Within r²SCAN, ScMg3Zr2 in C2/m is found to have an unscreened Drude plasma frequency ħω_p of 2.70 eV, a lowest principal unscreened plasma frequency of 2.29 eV, a lowest plasmon excitation energy of 13.07 eV, a negative of the ratio of the real to the imaginary part of the permittivity at 633 nm of 0.35, a solar absorptance at zero transmittance of 35 % and a visible light transmittance of a 10 nm film of 22 %.

CaRh<sub>2</sub>Al in P4/mmm was studied in r²SCAN, where its unscreened Drude plasma frequency ħω_p equals 5.29 eV, its lowest principal unscreened plasma frequency equals 5.16 eV, its lowest plasmon excitation energy equals 14.28 eV, its negative of the ratio of the real to the imaginary part of the permittivity at 633 nm equals 0.36, its solar absorptance at zero transmittance equals 39 % and its visible light transmittance of a 10 nm film equals 31 %.

Within r²SCAN, Nb<sub>4</sub>AuC<sub>2</sub> in Cmcm is found to have an unscreened Drude plasma frequency ħω_p of 2.78 eV, a lowest principal unscreened plasma frequency of 1.90 eV, a lowest plasmon excitation energy of 17.88 eV, a solar absorptance at zero transmittance of 43 %, a visible light transmittance of a 10 nm film of 23 % and a spectral width of the indefinite-permittivity range of 0.00 eV.

Within r²SCAN, Eu<sub>3</sub>Ga<sub>4</sub>Ge<sub>6</sub> in C2/m is found to have an unscreened Drude plasma frequency ħω_p of 1.44 eV, a lowest principal unscreened plasma frequency of 0.73 eV, a lowest plasmon excitation energy of 14.17 eV, a solar absorptance at zero transmittance of 50 %, a visible light transmittance of a 10 nm film of 18 % and a spectral width of the indefinite-permittivity range of 0.00 eV.

Ta<sub>2</sub>PdGa<sub>3</sub> in P6<sub>3</sub>/mmc was studied in r²SCAN, where its unscreened Drude plasma frequency ħω_p equals 3.19 eV, its lowest principal unscreened plasma frequency equals 2.74 eV, its lowest plasmon excitation energy equals 17.84 eV, its solar absorptance at zero transmittance equals 45 %, its visible light transmittance of a 10 nm film equals 22 % and its spectral width of the indefinite-permittivity range equals 0.00 eV.

Within r²SCAN, Cu<sub>2</sub>Zn in Cmcm is found to have an unscreened Drude plasma frequency ħω_p of 8.76 eV, a lowest principal unscreened plasma frequency of 8.15 eV, a lowest plasmon excitation energy of 12.27 eV, a negative of the ratio of the real to the imaginary part of the permittivity at 633 nm of 3.4, a solar absorptance at zero transmittance of 18 % and a visible light transmittance of a 10 nm film of 42 %.

AcGa in Cmcm was studied in r²SCAN, where its unscreened Drude plasma frequency ħω_p equals 2.45 eV, its lowest principal unscreened plasma frequency equals 2.24 eV, its lowest plasmon excitation energy equals 11.23 eV, its solar absorptance at zero transmittance equals 46 %, its visible light transmittance of a 10 nm film equals 22 % and its spectral width of the indefinite-permittivity range equals 0.00 eV.

Ni<sub>2</sub>AuZn<sub>3</sub> in P4/mmm was studied in r²SCAN, where its unscreened Drude plasma frequency ħω_p equals 6.47 eV, its lowest principal unscreened plasma frequency equals 6.20 eV, its lowest plasmon excitation energy equals 13.45 eV, its negative of the ratio of the real to the imaginary part of the permittivity at 633 nm equals 0.78, its solar absorptance at zero transmittance equals 34 % and its visible light transmittance of a 10 nm film equals 40 %.

Within r²SCAN, Zr<sub>2</sub>Pd<sub>4</sub>In<sub>3</sub> in P-3m1 is found to have an unscreened Drude plasma frequency ħω_p of 3.29 eV, a lowest principal unscreened plasma frequency of 3.00 eV, a lowest plasmon excitation energy of 12.38 eV, a solar absorptance at zero transmittance of 47 %, a visible light transmittance of a 10 nm film of 28 % and a spectral width of the indefinite-permittivity range of 0.00 eV.

CaMg<sub>2</sub>Zn<sub>2</sub>Ga<sub>2</sub> in R-3m was studied in r²SCAN, where its unscreened Drude plasma frequency ħω_p equals 4.43 eV, its lowest principal unscreened plasma frequency equals 3.33 eV, its lowest plasmon excitation energy equals 12.43 eV, its negative of the ratio of the real to the imaginary part of the permittivity at 633 nm equals 0.01, its solar absorptance at zero transmittance equals 42 % and its visible light transmittance of a 10 nm film equals 16 %.

Ho in R-3m was studied in r²SCAN, where its unscreened Drude plasma frequency ħω_p equals 2.98 eV, its lowest principal unscreened plasma frequency equals 1.72 eV, its lowest plasmon excitation energy equals 12.26 eV, its negative of the ratio of the real to the imaginary part of the permittivity at 633 nm equals 0.10, its solar absorptance at zero transmittance equals 44 % and its visible light transmittance of a 10 nm film equals 25 %.

Y3Ni2Ge4 in C2/m was studied in r²SCAN, where its unscreened Drude plasma frequency ħω_p equals 3.04 eV, its lowest principal unscreened plasma frequency equals 2.13 eV, its lowest plasmon excitation energy equals 15.15 eV, its negative of the ratio of the real to the imaginary part of the permittivity at 633 nm equals 0.01, its solar absorptance at zero transmittance equals 49 % and its visible light transmittance of a 10 nm film equals 40 %.

YMg<sub>4</sub>Au<sub>5</sub> in P4/mmm was studied in r²SCAN, where its unscreened Drude plasma frequency ħω_p equals 6.91 eV, its lowest principal unscreened plasma frequency equals 6.46 eV, its negative of the ratio of the real to the imaginary part of the permittivity at 633 nm equals 1.1, its solar absorptance at zero transmittance equals 20 %, its visible light transmittance of a 10 nm film equals 26 % and its spectral width of the indefinite-permittivity range equals 0.00 eV.

PdAg<sub>7</sub> in Fm-3m was studied in r²SCAN, where its unscreened Drude plasma frequency ħω_p equals 6.65 eV, its negative of the ratio of the real to the imaginary part of the permittivity at 633 nm equals 1.8, its solar absorptance at zero transmittance equals 18 %, its visible light transmittance of a 10 nm film equals 43 % and its mean imaginary part of the interband dielectric function from 800 to 2500 nm equals 42.

LaNiAuAl<sub>2</sub> in P4/nmm was studied in r²SCAN, where its unscreened Drude plasma frequency ħω_p equals 4.20 eV, its lowest principal unscreened plasma frequency equals 3.14 eV, its lowest plasmon excitation energy equals 13.22 eV, its negative of the ratio of the real to the imaginary part of the permittivity at 633 nm equals 0.29, its solar absorptance at zero transmittance equals 40 % and its visible light transmittance of a 10 nm film equals 33 %.

Pd<sub>3</sub>Au<sub>2</sub>Zn<sub>2</sub> in C2/m was studied in r²SCAN, where its unscreened Drude plasma frequency ħω_p equals 6.43 eV, its lowest principal unscreened plasma frequency equals 5.82 eV, its negative of the ratio of the real to the imaginary part of the permittivity at 633 nm equals 0.36, its solar absorptance at zero transmittance equals 33 %, its visible light transmittance of a 10 nm film equals 30 % and its spectral width of the indefinite-permittivity range equals 0.00 eV.